[transition-state theory on ωB97M(2)//PBE0-D3(BJ)] gas-phase reaction AlH2(iBu) → AlH + isobutane (remark: not checked against measurements): log10 of the high-pressure-limit unimolecular rate constant k∞ in s⁻¹ at 200 °C = -20.5, log10 of the high-pressure-limit unimolecular rate constant k∞ in s⁻¹ at 300 °C = -14.5, log10 of the high-pressure-limit unimolecular rate constant k∞ in s⁻¹ at 400 °C = -10.2
[transition-state theory on ωB97M(2)//PBE0-D3(BJ)] gas-phase reaction Ti(NMe2)3(NiPr2) → Ti(NHiPr)(NMe2)3 + propene (remark: not checked against measurements): log10 of the high-pressure-limit unimolecular rate constant k∞ in s⁻¹ at 200 °C = -18.5, log10 of the high-pressure-limit unimolecular rate constant k∞ in s⁻¹ at 300 °C = -12.9, log10 of the high-pressure-limit unimolecular rate constant k∞ in s⁻¹ at 400 °C = -9.0
[transition-state theory on r2SCAN-D4//PBE0-D3(BJ)] the gas-phase reaction SiH2(NEt2)2 → Si(NEt2)2 + H2 (remark: not checked against measurements): log10 of the high-pressure-limit unimolecular rate constant k∞ in s⁻¹ at 200 °C = -18.0, log10 of the high-pressure-limit unimolecular rate constant k∞ in s⁻¹ at 300 °C = -12.5, log10 of the high-pressure-limit unimolecular rate constant k∞ in s⁻¹ at 400 °C = -8.7
[transition-state theory on PBE0-D3(BJ)] gas-phase reaction AlH2(NH2) → AlH + NH3 (remark: not checked against measurements): log10 of the high-pressure-limit unimolecular rate constant k∞ in s⁻¹ at 200 °C = -17.8, log10 of the high-pressure-limit unimolecular rate constant k∞ in s⁻¹ at 300 °C = -12.3, log10 of the high-pressure-limit unimolecular rate constant k∞ in s⁻¹ at 400 °C = -8.4
[transition-state theory on CCSD(T)//PBE0-D3(BJ)] gas-phase reaction Pb(NEt2)2 → PbH(NEt2) + EtN=CHMe (remark: not checked against measurements): log10 of the high-pressure-limit unimolecular rate constant k∞ in s⁻¹ at 200 °C = 0.4, log10 of the high-pressure-limit unimolecular rate constant k∞ in s⁻¹ at 300 °C = 2.7, log10 of the high-pressure-limit unimolecular rate constant k∞ in s⁻¹ at 400 °C = 4.3
[transition-state theory on CCSD(T)//PBE0-D3(BJ)] gas-phase reaction BMe2(NiPr2) → BHMe2 + iPrN=CMe2 (remark: not checked against measurements): log10 of the high-pressure-limit unimolecular rate constant k∞ in s⁻¹ at 200 °C = -9.8, log10 of the high-pressure-limit unimolecular rate constant k∞ in s⁻¹ at 300 °C = -5.7, log10 of the high-pressure-limit unimolecular rate constant k∞ in s⁻¹ at 400 °C = -2.8
[transition-state theory on ωB97M(2)//PBE0-D3(BJ)] gas-phase reaction Hf(nPr)Cl3 → HfHCl3 + propene (remark: not checked against measurements; the saddle lies below the separated products): log10 of the high-pressure-limit unimolecular rate constant k∞ in s⁻¹ at 200 °C = -0.3, log10 of the high-pressure-limit unimolecular rate constant k∞ in s⁻¹ at 300 °C = 2.1, log10 of the high-pressure-limit unimolecular rate constant k∞ in s⁻¹ at 400 °C = 3.8
[transition-state theory on ωB97M-V//PBE0-D3(BJ)] gas-phase reaction InCl2(NiPr2) → InCl2(NHiPr) + propene (remark: not checked against measurements): log10 of the high-pressure-limit unimolecular rate constant k∞ in s⁻¹ at 200 °C = -17.3, log10 of the high-pressure-limit unimolecular rate constant k∞ in s⁻¹ at 300 °C = -12.0, log10 of the high-pressure-limit unimolecular rate constant k∞ in s⁻¹ at 400 °C = -8.2
[transition-state theory on PBE0-D3(BJ)] gas-phase reaction SiH3(NHiPr) → SiH3(NH2) + propene (remark: not checked against measurements): log10 of the high-pressure-limit unimolecular rate constant k∞ in s⁻¹ at 200 °C = -19.0, log10 of the high-pressure-limit unimolecular rate constant k∞ in s⁻¹ at 300 °C = -13.4, log10 of the high-pressure-limit unimolecular rate constant k∞ in s⁻¹ at 400 °C = -9.4
[transition-state theory on PBE0-D3(BJ)] gas-phase reaction SnCl3(O2CH) → SnHCl3 + CO2 (remark: not checked against measurements): log10 of the high-pressure-limit unimolecular rate constant k∞ in s⁻¹ at 200 °C = -4.7, log10 of the high-pressure-limit unimolecular rate constant k∞ in s⁻¹ at 300 °C = -1.5, log10 of the high-pressure-limit unimolecular rate constant k∞ in s⁻¹ at 400 °C = 0.7
[transition-state theory on ωB97M-V//PBE0-D3(BJ)] gas-phase reaction Sn(tBu)Cl3 → SnHCl3 + Me2C=CH2 (remark: not checked against measurements): log10 of the high-pressure-limit unimolecular rate constant k∞ in s⁻¹ at 200 °C = -22.0, log10 of the high-pressure-limit unimolecular rate constant k∞ in s⁻¹ at 300 °C = -15.7, log10 of the high-pressure-limit unimolecular rate constant k∞ in s⁻¹ at 400 °C = -11.4
[transition-state theory on r2SCAN-D4//PBE0-D3(BJ)] gas-phase reaction Li(OEt) → Li(OH) + C2H4 (remark: not checked against measurements): log10 of the high-pressure-limit unimolecular rate constant k∞ in s⁻¹ at 200 °C = -12.7, log10 of the high-pressure-limit unimolecular rate constant k∞ in s⁻¹ at 300 °C = -8.1, log10 of the high-pressure-limit unimolecular rate constant k∞ in s⁻¹ at 400 °C = -4.9